interstitial H diffusion along the (112̄1) twin boundary in WC-type TaN / r²SCAN (remark: not checked against measurements) / segregation energy relative to the same defect in bulk TaN (negative = favourable) -0.16 eV